Sn2SbAs [R3m] / r2SCAN+rVV10 / colour CIELAB (L*) 88 / colour CIELAB (a*) 1 / colour CIELAB (b*) -1 / colour CIELAB (C*) 2
Ba2YS3 [P-3m1, trigonal] / r2SCAN+rVV10 / colour CIELAB (L*) 26 / colour CIELAB (a*) -3 / colour CIELAB (b*) -21 / colour CIELAB (C*) 21
FeCoNi2 [I4/mmm, tetragonal] / r2SCAN meta-GGA / colour CIELAB (L*) 84 / colour CIELAB (a*) -1 / colour CIELAB (b*) 3 / colour CIELAB (C*) 3
BaCa2Zn2 [Cmmm, orthorhombic] / r2SCAN meta-GGA / colour CIELAB (L*) 83 / colour CIELAB (a*) -3 / colour CIELAB (b*) 7 / colour CIELAB (C*) 7
Ag4Au5Zn [P4/mmm, tetragonal] / r2SCAN meta-GGA / colour CIELAB (L*) 92 / colour CIELAB (a*) 0.00 / colour CIELAB (b*) 21 / colour CIELAB (C*) 21
TaAu8 [I4/mmm, tetragonal] / r2SCAN meta-GGA / colour CIELAB (L*) 82 / colour CIELAB (a*) 1 / colour CIELAB (b*) 10 / colour CIELAB (C*) 10
Ca2MgScS4 [P2/m] / r2SCAN meta-GGA / colour CIELAB (L*) 36 / colour CIELAB (a*) 1 / colour CIELAB (b*) -11 / colour CIELAB (C*) 11
Sc5Rh6Cu [Immm, orthorhombic] / r2SCAN meta-GGA / colour CIELAB (L*) 75 / colour CIELAB (a*) 1 / colour CIELAB (b*) 10 / colour CIELAB (C*) 10
Ti6NiS2 [P-62m] / r2SCAN meta-GGA / colour CIELAB (L*) 80 / colour CIELAB (a*) 1 / colour CIELAB (b*) 5 / colour CIELAB (C*) 5
LuCuAl [P-62m] / r2SCAN meta-GGA / colour CIELAB (L*) 78 / colour CIELAB (a*) 1 / colour CIELAB (b*) -1 / colour CIELAB (C*) 1
ErAuIn [P-62m, hexagonal] / r2SCAN meta-GGA / colour CIELAB (L*) 80 / colour CIELAB (a*) -3 / colour CIELAB (b*) 10 / colour CIELAB (C*) 10
BaCa2MgRh [P4/mmm] / r2SCAN meta-GGA / colour CIELAB (L*) 75 / colour CIELAB (a*) 0.00 / colour CIELAB (b*) 2 / colour CIELAB (C*) 2